compound & case & theory & remark & result \\
\hline
adsorbate-free Mo (110) facet & C atom (bonded to H, 2 C and Co; one of 5 alike) of intact adsorbed CoCp2, adsorption density 0.89 nm⁻² & RPBE ΔSCF on r2SCAN+rVV10 geometries & its lab check passed, but had no case like this; partly dissociated, with a bond stretched by over 18% & carbon 1s electron binding energy below the Fermi level after calibration against a single experimental peak 284.34 eV \\
Br atom loss from gas-phase ZnHBr⁻ to give ZnH⁻ & - & ωB97M-V//ωB97X-D3(BJ) & not checked against measurements & dissociation energy D_0 3.54 eV \\
gaseous Ta(OH) & name: hydroxotantalum & ωB97M-V without VV10//ωB97X-D3(BJ) & - & dipole moment μ 1.33 D \\
hydroxylated monoclinic HfO2(-111), with 2.3 terminal OH and 2.3 bridging OH per nm² & Hf atom (in C12H15HfO; bonded to O and 10 C, and to O of the surface) of the adsorbed product of the step O-Hf(MeCp)2(OMe)* + H2O → O-Hf(MeCp)2(OH)* + MeOH (earlier: Hf(MeCp)2Me(OMe) binds at O-H and loses Me as CH4), coverage 0.76 per nm² & PBEsol ΔSCF on r2SCAN+rVV10 geometries & its lab check passed, but had no case like this; the product may have lower forms; less sure for a transition metal in a compound & XPS chemical shift of Hf 4f7/2 from the substrate component 0.03 eV \\
the gas-phase dissociation BCl(AsH3) → BCl + AsH3 & - & B2GP-PLYP-D3(BJ)//ωB97X-D3(BJ) & not checked against measurements; the neutral has a lower form & bond strength (BDE, 0 K) 0.05 eV \\
amorphous In-Ga-Zn-O (In:Ga:Zn = 5:1:6) & In atom (neighbours O at 2.07, 2.07, 2.13, 2.20 and 2.31 Å; nearest metal Ga at 3.21 Å; 3.05 Å from the defect) at interstitial H (charge 0; as H on metal; nearest metals Zn at 1.7 Å, Zn at 1.8 Å, Ga at 2.9 Å, In at 3.0 Å and Zn at 3.1 Å) & r²SCAN & a learned potential made the glass; the structure isn't a minimum in HSE06; this form is never the stable one in HSE06 & l = 0 component of the spin population in the atom's PAW augmentation sphere -0.002 electrons; on-site p spin magnetisation within the PAW radius -0.002 electrons; d-orbital spin population in the atom's PAW sphere 0.000 electrons \\
GeHFCl⁺ → Cl⁺ + GeHF in the gas phase & - & ωB97M-V//ωB97X-D3(BJ) & not checked against measurements & dissociation energy D_0 7.00 eV \\
unsupported 5-cation-layer (111) slab cleaved from ferroelectric o-ZrO$_{2}$ (Pca21) & polar axis: c, cell area: 46 Å², positive face: N replaces O, negative face: H⁺ added, 1 of each per cell & r2SCAN+rVV10 & not checked against measurements & ⟨d$_{M}$–O⟩ for μ_2-O at the negative polar surface 2.01 angstrom; average partial charge (Bader) of O with cation coordination number 2 at the negative polar surface -1.28 e; ⟨d$_{M}$–O⟩ for μ_3-O at the negative polar surface 2.16 angstrom; average partial charge (Bader) of O with cation coordination number 3 at the negative polar surface -1.34 e; ⟨d$_{M}$–O⟩ for μ_4-O at the negative polar surface 2.19 angstrom; average partial charge (Bader) of O with cation coordination number 4 at the negative polar surface -1.34 e \\
oxidative attack of peracetic acid on the Ge–Si bond of Ge(SiH$_{3}$)$_{2}$F–SiH$_{3}$ (a cluster mimicking SiGe) in aqueous medium & 3 more waters included explicitly, 1 mol dm⁻³ etchant, oxidation proceeds stepwise & ωB97M-V/SMD//B3LYP-D4 & this method missed its lab check; ωB97M-V's barriers for Ge and SiGe are far above those from measured etch rates & activation free energy at 25 °C (largest rise from the reactants or any earlier minimum) 84.9 kJ/mol; log10 of the Eyring rate constant per bond (s⁻¹) at 25 °C and 1 M etchant -2.1; base-10 logarithm of the second-order rate constant per bond in L/(mol·s) from the Eyring equation at 25 °C and infinite dilution -2.1 \\
the aqueous cleavage of the Si-O bond of Si(OH)3-OH by HF2⁻ & no further explicit waters, etchant at 1 mol/L, associative path & r2SCAN-D4/SMD//B3LYP-D4 & this method missed its lab check; with so few waters the separated reactants lie too high, so the etchant seems too reactive & ΔG$_{RC}$ relative to isolated reactants (T = 25 °C) -15.0 kJ/mol; G(TS1) − G(separated reactants) for Si–F formation at 25 °C 27.4 kJ/mol; free energy of the adduct intermediate relative to the isolated reactants at 25 °C 7.3 kJ/mol; Gibbs free energy of TS2 (Si–O bond cleavage with H transfer) relative to the separated reactants at 25 °C 14.8 kJ/mol; Gibbs free energy of the product complex relative to the separated reactants at 25 °C -29.8 kJ/mol \\
Σ21 (111) twist grain boundary in fluorite CoSi2 & - & r²SCAN & not checked against measurements & ideal work of cleavage of the bulk crystal on the GB planes 3.34 J/m^2 \\
the gas-phase dissociative ionization e⁻ + Mo(tBu)F5 → MoF5⁺ + tBu + 2 e⁻ & - & r2SCAN-D4//ωB97X-D3(BJ) & not checked against measurements & reaction threshold energy from thermochemistry at 0 K 10.77 eV \\